{"formula": "CH₃CH₂C(O)CCCHCHCH adsorbate on Mo(321)", "xc": "rev-vdW-DF2", "minimum bond length from adsorbed-species carbon to surface molybdenum [Å]": 2.17, "minimum bond length from adsorbed-species hydrogen to surface molybdenum [Å]": 1.98, "minimum bond length from adsorbed-species oxygen to surface molybdenum [Å]": 2.09, "C-H bond length of the adsorbed species [Å]": 1.16, "longest C-C bond length in the adsorbate [Å]": 1.53, "C-O bond length of the adsorbed species [Å]": 1.38}